When Y2AlGe3 in Pnma is calculated with r²SCAN, the magnetization M is 0.00 μB per atom. We ran r²SCAN+rVV10 on Co2PdNb4Te12 in C2/m and found that its enthalpy of formation is -0.42 eV per atom. We ran r²SCAN on BaTaO3(1 1 0) in Pm-3m and found that its work function φ is 3.17 eV. We ran r²SCAN on Hf2Zr2C3 in C2/c (rich: C) and found that its surface energy γ of the lowest-energy face in its most stable termination at the carbon-rich limit is 1.96 J/m² and its WF of the most easily formed facet in its most stable termination at the carbon-rich chemical potential limit is 3.42 eV. When Hf4AlC3(10-12) in P63/mmc is calculated with r²SCAN, the surface energy σ is 2.43 J/m². When Hf7ZrO16 in I-4m2 is calculated with derived from the study of a defect (r²SCAN, against HSE06's band edges), and from the study of self-trapping (r²SCAN, with the carrier's self-interaction removed), the ΔE for replacing h⁺ with H⁺ is -0.92 eV. When CdGe3Te4 in Pm is calculated with r²SCAN+rVV10, the average volume per atom is 27.2 Å3/atom. We ran r²SCAN on Ti3Co20B6(1 1 1) in Fm-3m (remark: on the TiB3 side of (111), O next to Ti, H to Co and Ti) and found that its r2SCAN activation energy for dissociation of adsorbed H2O is 0.49 eV and its transition-state energy E_TS for dissociative adsorption of H2O (r²SCAN) is -0.698 eV. We ran HSE06 on Sr3Ga2N4 in Pnna and found that its calculated lowest direct bandgap is 2.82 eV and its calculated electronic band gap E_g with SOC included is 2.81 eV. We ran r²SCAN+rVV10 on Na2BaSi4 in Ima2 and found that its magnetization M is 0.00 μB per atom. When BaSrMgTeO6 in F-43m is calculated with r²SCAN, the magnetization M is 0.00 μB per atom. We ran HSE06 on BiTiO3Cl in Pnma and found that its calculated electronic band gap is 4.30 eV.